Simulation summary

Crystal  Case  Method  Remark  Electric quadrupole coupling constant C_Q of the O-17 nucleus [MHz]  EFG asymmetry parameter η
amorphous InGaZnO4 (cooled at 3 K/ps)  O atom (neighbours Ga at 1.94 Å (which has 5 O), Zn at 2.01 Å (4 O), In at 2.06 Å (4 O); 2.79 Å from the defect) at an O vacancy (charge 0; the missing O was bonded to 1 Ga and 2 Zn; nearest metals Ga at 1.4 Å, Zn at 1.8 Å, Zn at 1.9 Å, Ga at 2.9 Å and Ga at 3.0 Å)  HSE06 on r2SCAN geometries  such values missed their lab check; a learned potential made the glass; the sign means little, as η is near 1  4.76  0.97